Calculated properties

NiAlNO [P4/nmm], (101) surface, 12.5 Å film; GGA-PBEsol; surface energy σ 0.75 J/m^2
monoclinic HfSnO₄(010) [P2/c, #13], 11.5 Å thick layer; SevenNet-0 (machine-learned potential); surface energy σ 1.32 J/m^2